We ran r2SCAN meta-GGA on Os-189 Moessbauer spectrometry of OsRuRbO6 [Imma] and found that its Os quadrupole interaction eQV_zz is 10.31 mm/s, its Os-site Vzz is 14.5 ×10²¹ V/m² and its ηQ(Os) is 1. When the 189Os Mössbauer spectrum of Na2Li2OsO6 [P-31m] is calculated with r2SCAN meta-GGA, the Os quadrupole interaction eQV_zz is 1.41 mm/s, the Os-site Vzz is 1.98 ×10²¹ V/m² and the ηQ(Os) is 0.00.